DFT results

* monoclinic NbSeBr3 (No. 13): r2SCAN and r2SCAN+rVV10 ωLO,max 336 cm^-1
* monoclinic C3H4KN7O (No. 4): r2SCAN and r2SCAN+rVV10 optical permittivity ε_opt 2.65, ionic dielectric constant 1.72, refractive index 1.63, refractive index anisotropy (Δn) 0.332, sub-bandgap reflectance 0.057, high-frequency polarizability α∞ 14.3 Å³ per formula unit
* triclinic C8HCsN4O2 (No. 2): r2SCAN+SOC intrinsic electrical conductivity in the most conductive direction divided by the relaxation time at 900 K 0.00043 ×10¹⁸ per Ω m s, undoped σ/τ along the second-best conducting axis at 900 K 4e-05 ×10¹⁸ per Ω m s, undoped σ/τ along the least conducting axis at 900 K 9.9e-06 ×10¹⁸ per Ω m s
* monoclinic CuScTe2 (No. 12), hole carriers: HSE06+SOC (PF/τ)_max (300 K, abs(S) ≥ 100 μV/K) 3.8 ×10¹⁰ W/(m K² s)